First-principles data

DFT-r2SCAN run on ordered Co2Hf0.5Zr0.5Si2 [C2/m] finished: volume = 13.2 Å³/atom
DFT-PBEsol run on ordered WTe1.5S0.5, ultrathin sheet (remark: doubtful) finished: ionization potential = 5.12 eV